Calculated properties

At the r²SCAN level, the orthorhombic Ba2NiAs2(110) surface (No. 63) (spin polarisation off) shows a work function of 1.71 eV.
At the r²SCAN level, the trigonal Os2TaAl(11-22) surface (No. 164) shows a work function of 4.49 eV.
According to r²SCAN, the orthorhombic TaRhCu(203) surface (No. 62) has a work function of 4.65 eV.
At the r²SCAN level, the (100) surface of tau-MnAl (P4/mmm) shows a work function of 4.10 eV.